RhCo3Ni2Al6 (space group I4/mmm) by r2SCAN meta-GGA -> density of states within about 0.4 eV of the Fermi energy 0.271 states/eV per atom, spin polarisation of the electronic states near the Fermi level 17.09 %, maximum spin magnetic moment on a single atom 1.109 μ_B